KTlHfF6 [P312] by LDA → mean atomic volume 17.9 Å3/atom
In3GaSbAs3 [Amm2] by SOGGA11 → θD from the mean sound velocity 202.8 K
Na2ZnSnSTe3 [Cm], on the lattice of Ag2ZnSnSTe3 by HISS → computed minimum direct energy gap 1.616 eV
MgCd3S3Se [P3m1], -2.4% equibiaxial strain in (0001) by r2SCAN (remark: without LO-TO splitting) → maximum zone-center phonon frequency (no LO-TO splitting) 338 cm⁻¹
Sc3CoAu2 [P4/mmm] by PBEsol → B0 119 GPa
Rh3PtGa2 [P2/m] by HSE06 → θD from the mean sound velocity 357.7 K
CuAgZnTiS4 [I-4] by PBEsol → hole conductivity effective mass (directional harmonic mean) 1.779 m_e, Hill-averaged shear modulus GH 16.25 GPa, VRH-averaged elastic modulus E 45.67 GPa, c11 98.76 GPa, c12 78.73 GPa
Cd2Zn5S4Se3 [R3m] by LDA → computed bandgap energy 0.46 eV